compound, symmetry, case, functional, remark, enthalpy relative to the P3m1 structure [meV/atom]
ordered ZnS0.5Se0.5, #160, at a pressure of 3 GPa, PBE+D3(BJ), doubtful: it includes the strain energy of another functional's geometry, -0.990
ScBN2, #33, at a pressure of 5 GPa, PET-OMAD-S (machine-learned potential), -, -485.1